Simulation summary

Formula, Space group, System, Method, Remark, Result
amorphous InGaZnO4, -, "O atom (bonded to 1 In, 1 Ga and 2 Zn; 3.21 Å from the defect) at interstitial H (charge +1; as a hydroxyl; nearest metals Ga at 2.4 Å, Ga at 2.5 Å, Zn at 2.7 Å, Ga at 3.0 Å and Ga at 3.1 Å)", HSE06 on r2SCAN geometries, such values missed their lab check; a learned potential made the glass, ¹⁷O quadrupole coupling constant (C_Q) -3.09 MHz
α-cristobalite SiO2(101) surface with 4.9 single silanol groups per nm², -, "O atom (in C2H6O2Si; bonded to C and Si; accepting an H bond from O; one of 2 alike) of the adsorbed product of the step O-Si(nPr)(OMe)2* + H → O-Si(OMe)2* + C3H8 (earlier: Si(nPr)(OMe)3 binds at O-H and loses OMe as MeOH), surface coverage 0.61 nm⁻²", r2SCAN ΔSCF on r2SCAN+rVV10 geometries, not checked against measurements; the product may have lower forms, core-level O 1s binding-energy shift (relative to O bonded to C and Si in gaseous Si(nPr)(OMe)3) 0.63 eV; initial-state part of the O 1s shift (relative to O bonded to C and Si in gaseous Si(nPr)(OMe)3) 1.53 eV; final-state (screening) part of the O 1s shift (relative to O bonded to C and Si in gaseous Si(nPr)(OMe)3) -0.90 eV
Ru(10-15) with adsorbed cyclo-CH2CHCHCHCHCH, -, -, rev-vdW-DF2, -, nearest surface Ru distance from adsorbate C 2.15 Å; maximum C-C bond length within the adsorbate 1.52 Å
hydroxylated (-111) surface of monoclinic HfO2 with 2.3 terminal and 2.3 bridging OH groups per nm², -, "N atom (bonded to 2 C) of intact adsorbed 1,2,4-triazole, surface coverage 0.76 nm⁻²", PBEsol ΔSCF on r2SCAN+rVV10 geometries, not checked against measurements, core-level N 1s binding-energy shift (relative to N bonded to 2 C in gaseous triazole) -0.70 eV
diamond cubic Si, Fd-3m, "N on Si's site next to Sn on Si's site, charge 0, spin 1/2, about C3v symmetry, nucleus: Si with 4 Si at 2.35 to 2.36 Å, 7.78 Å from the atom with the most spin, mean of 3 alike", PBEsol on HSE06 geometries, the isotropic part lacks core polarization, ²⁹Si isotropic hyperfine coupling constant -6.65 MHz; anisotropic ²⁹Si hyperfine constant b (A∥ = a + 2b) -0.61 MHz